Computed values

Task: estimate the LAK on r2SCAN geometries result for Ge-doped GaAs (F-43m, 3.4×10²⁰ cm⁻³, 1.56% of Ga sites substituted) (periodic array of neutral dopants, at the undoped r2SCAN lattice, no spin-orbit coupling) (remark: the same calculation in HSE06 missed its lab check; the sampled k-points may miss some valleys).
Answer: optical bandgap increase of the undoped host with as many excess electrons in a homogeneous neutralizing background 0.520 eV, optical effective mass of the undoped host with the same number of electrons added in a jellium background 0.190 m₀ and unscreened Drude plasma energy with the dopants replaced by jellium at the same free-electron density 1.58 eV

Task: estimate the PBEsol + spin-orbit coupling + Boltzmann transport result for CsCl-structured IrAl(110) with 1 Al adatom/cell (101 Å² surface cell) (remark: the same calculation in r2SCAN missed its lab check on pure metals; a wider cell would probably scatter more).
Answer: surface diffuseness 1 − p (0 = fully specular) 0.279, (ρ_film − ρ_0)·t/2 for a thick film with two identical surfaces, averaged over current directions 12.12 μΩ cm nm, resistivity increase due to surface scattering times film thickness, per surface, for thick films carrying current along [001] 7.95 μΩ cm nm, resistivity increase due to surface scattering times film thickness, per surface, for thick films carrying current along [1-10] 16.17 μΩ cm nm, diffuse scattering cross section per defect 8.7 Å² and increase in ρt over the clean surface, normalized to 1 defect per nm² 3.76 μΩ cm nm

Q: What does scalar-relativistic r2SCAN give for the carbon–lanthanum neutral-atom pair in isolation (lowest electronic state found)?
A: The excitation energy from the lowest to the next electron configuration found at 0.9 Å is 0.93 eV, the excitation energy from the lowest to the next electron configuration found at 1 Å is 0.86 eV and the excitation energy from the lowest to the next electron configuration found at 1.1 Å is 0.92 eV.

Task: estimate the RPBE//r2SCAN+rVV10 result for the reaction Ni* + Cl* + H(Me2amd)(g) → Ni(Me2amd)* + HCl(g) (Me2amd = N,N'-dimethylacetamidinate) at a top Ni atom (originally bonded to 5 Cl) on NiCl2 (10-14) (1.44 nm² cell) (remark: not checked against measurements).
Answer: ΔE_uptake of the ligand 0.66 eV

Task: estimate the PBE0-D3(BJ)//ωB97X-D3(BJ) result for gaseous SiH2I (name: iodosilyl radical) (remark: not checked against measurements).
Answer: VIE 8.47 eV, EA_vert 1.32 eV, adiabatic electron affinity EA_ad 2.07 eV and vertical electron detachment energy of the anion 2.61 eV

Task: estimate the transition-state theory on CCSD(T)//PBE0-D3(BJ) with Lindemann falloff result for the gas-phase reaction Al(CH3CH(CH2)CH3)2(CH3) → Al(CH3CH(CH2)CH3)(CH3)2 + CH3CHCH2 (remark: the same calculation in ωB97M-V missed its lab check on main-group rates).
Answer: log10 of the first-order rate constant in s⁻¹ at 300 °C under 100 Pa of N2 -1.4

Task: estimate the r2SCAN on r2SCAN+rVV10 geometries result for the Gd_Hf defect at the head-to-tail 90° (011) domain wall in Pca21 HfO2 (a twin that exchanges b and c, by the operation (a,c,b), charge -1, defect at (0, 0, 0) of the non-polar parent's cell, one defect per 74 Å² of wall, wall moving with oxygen staying in its cation tetrahedron) (remark: not checked against measurements).
Answer: clean-wall barrier for an equal wall area 0.064 eV

Task: estimate the HSE06-D3(BJ)//r2SCAN+rVV10 result for the etch step (*O)3Si(OH) + H3PO4(g) → (*O)2Si(OH)(OPO(OH)2) + *OH (H3PO4 breaking the Si-O back bond) on amorphous SiO2 with a surface OH density of 4.1 nm⁻² (at the Si that starts bonded to O at 1.59, O at 1.62, O at 1.64 and O at 1.65 Å, whose 1.65 Å bond breaks, 1.45 nm² cell) (remark: r2SCAN+rVV10 missed its lab check on barriers; a higher saddle may lie on the way; one patch of a glass that a learned potential made; one site of one small amorphous model; the surface is metastable, as it has a lower form).
Answer: ΔE‡ relative to the adsorbed reactants 1.19 eV, TS energy relative to isolated reactants -0.32 eV and back-reaction barrier 1.05 eV

Q: What does r²SCAN give for a monovacancy (V_{Ge}) in germanium (Ge) (at the measured lattice, charge -4, atom: Ge with 4 Ge at 2.50 to 3.09 Å, 2.0 Å from the defect)?
A: The ground-state q_Bader(Ge) is 0.07 e and the change in Ge Bader charge relative to the perfect crystal is 0.07 e.

Q: What does ωB97X-D3(BJ) give for gaseous RuCpCl(CO)⁺ (doublet, cation of: carbonylchloro(cyclopentadienyl)ruthenium)?
A: The Hirshfeld ρ_s(Cl) is 0.21 and the integrated spin density on the CO ligand (Hirshfeld partitioning) is 0.06.

Task: estimate the r2SCAN+rVV10 result for the reaction butanal → butanal* (bound by its C and its O) on amorphous TiO2 with 4.1 OH per nm² (1.46 nm² cell) (remark: one patch of a glass that a learned potential made).
Answer: d_TS(C–O) of the bond formed in the reaction 1.80 Å, d_TS(O–Ti) of the bond formed in the reaction 1.97 Å and lower limit on the imaginary-mode wavenumber at the TS 178 1/cm

Q: What does r2SCAN with HSE06 band edges give for Y-site Ti (Ti_{Y}) in YAG (yttrium aluminum garnet) (space group Ia-3d) (remark: this method missed its lab check on levels)?
A: The zero-phonon transition energy for hole capture by the q = 0 defect is 3.30 eV, the Franck–Condon shift for hole capture at charge 0 is 0.92 eV, the mean phonon energy E_ph for capture of a hole by the 0 charge state is 67 meV, the lower bound on the electron–phonon coupling strength (Huang–Rhys S) for hole capture at defect charge 0 is 13.7, the classical hole capture barrier (q = 0) is 1.55 eV and the PL band width W(300 K) for hole capture by the 0 state is 0.63 eV.

Task: estimate the r2SCAN + Landauer transport result for the fcc Cu(111) / FeB-type HfSi(010) junction (listed from the bottom up, matched at 12:2 surface cells, strained by up to 2.3%, each crystal's close-packed rows turned from the last one's by 1°) (remark: this method missed its lab check on sharp joins of pure metals; an idealized interface).
Answer: specific resistance 4.42 fΩ m², mean electron reflectivity seen from the lower Cu 86.6 %, average reflection probability of electrons arriving from the overlying HfSi 45.0 % and Landauer–Büttiker conductance per unit area 0.1488 ×10¹⁵ S/m²

Task: estimate the ωB97M-V/C-PCM//B3LYP-D4 result for In-O cleavage by aqueous acetic acid in an In(OH)2(H2O)-OIn(OH)2(H2O) cluster representing In2O3 (3 further explicit waters, etchant at 1 mol/L, an alternative to the lowest path found, a path on which the metal first binds the new group) (remark: this method missed its lab check; the metal has fewer neighbors than in many solids, so may react far more easily than its film; the metal may hold too few waters; ωB97M-V's barriers on metals are below measured ones; forms with a further bridge, which can be much lower, were left out).
Answer: effective activation Gibbs energy at 25 °C (maximum rise above the lowest preceding minimum, reactants included) 43.7 kJ mol⁻¹

Task: estimate the r²SCAN result for wurtzite GaN with Li on 12.5% of the cation sites and Zr on 25% of the cation sites (stress-free, one quasi-random Ga30Zr12Li6N48 cell) (remark: the same calculation in r2SCAN+rVV10 missed its lab check).
Answer: ε_∞ perpendicular to c 5.99 and optical dielectric constant along the c-axis 6.23

Q: What does r2SCAN-D4//ωB97X-D3(BJ) give for La–Br bond cleavage on electron attachment to gas-phase LaBr giving Br⁻ and neutral La (remark: not checked against measurements; includes a large, rough spin-orbit shift; a ground state's spin is unsure; an atom's spin-orbit lowering may be too small)?
A: The thermochemical threshold at 0 K is 1.17 eV.

Q: What does HSE06 give for the oxygen vacancy with 2 adjacent Hf replaced by 2 La near the interface between amorphous HfO2 and amorphous In2O3 (5.4 Å into the amorphous HfO2 from interface 1) (remark: one site in one model; a nearby site is lower; a lower state of another sort isn't counted; a lower structure may be missing; a hybrid's energy for a metal is a doubtful reference; not checked against measurements)?
A: The passivation reaction energy (negative if exothermic) exchanging atoms with double hcp La and hcp Hf (Fermi level at mid-gap of amorphous In2O3) is 2.22 eV.

Task: estimate the RPBE on r2SCAN geometries result for W migration by the vacancy mechanism in RuTi (space group Pm-3m) (on Ru's site, paired with a vacancy of Ru) (remark: the same calculation in r2SCAN missed its lab check; an upper bound).
Answer: extrinsic diffusion activation energy (fixed vacancy concentration) 4.01 eV

Task: estimate the RPBE//rev-vdW-DF2 result for the elementary step MoOCl4* → MoCl4* + O* on H-covered Mo(321) with 10.8 preadsorbed H atoms per nm² (1.11 nm² cell) (remark: the barrier may be too high, as the path starts above the reactants' lowest state; the layer rearranges into a higher form than its reference, and a lower one may exist; the clean surface's value is doubtful; further bonds break past the saddle).
Answer: transition-state destabilisation relative to the clean surface, both energies referenced to the gas (positive = less stable) 2.21 eV

Q: What does HSE06-D3//r2SCAN+rVV10 give for HCOOH adsorbed on the clean m-WO3(001) surface (coverage 0.92 per nm², intact)?
A: The adsorption energy E_ads (negative = exothermic) is -1.04 eV.

Task: estimate the GGA-PBEsol result for wurtzite GaN containing 8.33 at.% scandium relative to total cations ((0001) film at -1% biaxial strain, one quasi-random Ga44Sc4N48 cell, uniform polarization reversal through the layered hexagonal structure) (remark: not checked against measurements).
Answer: polarization switching barrier 541.6 meV per formula unit and reaction energy of polarization switching, E_final − E_initial, without dopant rearrangement -0.1 meV per formula unit

Task: estimate the r²SCAN result for an In atom (bonded to 5 O; 2.20 Å from the defect) at an O vacancy (charge +2; the missing O was bonded to 2 In and 2 Zn; nearest metals Zn at 2.0 Å, In at 2.2 Å, In at 2.5 Å, Zn at 2.6 Å and Ga at 3.1 Å) in amorphous InGaZnO4 (remark: such values missed their lab check, which had only other elements; a learned potential made the glass; includes a lasting rearrangement of the glass).
Answer: C_Q(¹¹⁵In) 270 MHz and electric-field-gradient (EFG) asymmetry η 0.61

Q: What does LAK ΔSCF on r2SCAN geometries give for a Zn atom (neighbours O at 1.88, 1.89 and 1.90 Å; nearest metal Ga at 2.91 Å; 2.22 Å from the defect) at an O vacancy (charge +2; the missing O was bonded to 2 In and 2 Zn; nearest metals Zn at 2.2 Å, Zn at 2.4 Å, In at 2.5 Å, In at 2.7 Å and Ga at 2.9 Å) in amorphous In-Ga-Zn-O (In:Ga:Zn = 2:1:1) (remark: not checked against measurements; a learned potential made the glass; includes a lasting rearrangement of the glass; without the cell's charged background, about 0.2 eV higher per unit of positive charge)?
A: The Zn 2p BE shift vs. mean Zn BE of the defect-free film is 0.45 eV.

Task: estimate the DD-PBE0 result for single hydrogen atom at an oxygen vacancy site in amorphous In-Sn-Zn oxide, cation ratio In:Sn:Zn = 3:1:2 (mean over sites, Fermi level at the conduction band minimum, against ½O2 and ½H2) (remark: a learned potential made the glass; not checked against measurements; some of its traps are shallow in r2SCAN, and may ionise in a larger cell).
Answer: charged-state formation energy (q = -1) 4.32 eV

Task: estimate the r2SCAN+rVV10 result for GaN:Gd (8.33 cat%), layered hexagonal structure with the layers fixed flat (stress-free, one quasi-random Ga44Gd4N48 cell).
Answer: effective coordination number around Ga 3.6, average length of bonds to Ga 1.953 Å, effective coordination number around Gd 4.6, average length of bonds to Gd 2.253 Å, effective coordination number around N 3.5 and average length of bonds to N 1.960 Å

Q: What does HSE06 give for a dangling bond of Si3≡C• type near the SiO2/4H-SiC(11-20) interface (0.9 Å into the 4H-SiC from interface 1) (remark: one site in one model; one charge is only metastable; this method failed its lab check)?
A: The vertical transition level for charge +1 to 0 above the VBM of 4H-SiC is 0.31 eV, the E_relax after vertical transition (+1 → 0) is 0.45 eV and the ΔQ (+1/0) is 1.1 amu^½ Å.

Task: estimate the r2SCAN on PBEsol geometries result for randomly located oxygen interstitial defects (O_i) in cubic cobalt disilicide (CoSi2) (space group Fm-3m) (5.8 per 100 lattice sites) (remark: not fully relaxed).
Answer: density of states at the Fermi level 0.25 states/(eV atom)

Q: What does detailed balance with unit sticking on r2SCAN+rVV10//rev-vdW-DF2 give for SiH3Cl adsorbed on Si-terminated TiSi(210) (axes b < c < a) (remark: the same calculation in rev-vdW-DF2 missed its lab check on binding energies)?
A: The log10 of the desorption rate constant in s⁻¹ at 200 °C is 1.8, the log10 of the desorption rate constant in s⁻¹ at 300 °C is 4.4 and the log10 of the desorption rate constant in s⁻¹ at 400 °C is 6.2.

Q: What does transition-state theory on ωB97M-V//r2SCAN+rVV10 give for the reaction O-AlMe(OiPr)* → O-AlHMe* + Me2C=O (β-hydride elimination; following O-H* + AlMe2(OiPr) → O-AlMe(OiPr)* + CH4; the grafted Al is bonded to one O and one OH of the surface) on hydroxylated α-Al2O3(0001) surface (15.3 bridging OH nm⁻²) (1.37 nm² cell) (remark: not checked against measurements; a lower path may exist; the products lie above the transition state)?
A: The log10 of the rate coefficient for crossing the barrier, in s⁻¹, at 100 °C is -16.9, the log10 of the rate coefficient for crossing the barrier, in s⁻¹, at 200 °C is -10.5, the log10 of the rate coefficient for crossing the barrier, in s⁻¹, at 300 °C is -6.2 and the log10 of the rate coefficient for crossing the barrier, in s⁻¹, at 400 °C is -3.3.

Task: estimate the DLPNO-CCSD(T)/CBS//B3LYP-D4 plus ωB97M-V/SMD solvation with no outer waters result for the aqueous-phase ligand exchange [Cu(H2O)4]⁺ + C2H2N3⁻ → [Cu(C2H2N3)(H2O)] + 3 H2O (ligand, in any protonation state: 1,2,3-triazole) (remark: the same calculation in ωB97M-V/SMD missed its lab check; the method's mean absolute error on like measurements is 9.5 log units).
Answer: log K for binding at 25 °C 16.5

Q: What does PBE0-D3(BJ)//ωB97X-D3(BJ) give for gaseous GeH(NH2)3 (name: triaminogermane) (remark: not checked against measurements)?
A: The VIE is 8.92 eV and the adiabatic ionization energy (AIE) is 8.37 eV.

Task: estimate the HSE06 on r2SCAN geometries result for an In atom (bonded to 5 O at 2.02 to 2.20 Å) in amorphous In-Ga-Zn oxide (In:Ga:Zn = 4:2:3) (defect-free, quenched sample 1) (remark: such values missed their lab check, which had only other elements; a learned potential made the glass).
Answer: C_Q(¹¹⁵In) -160 MHz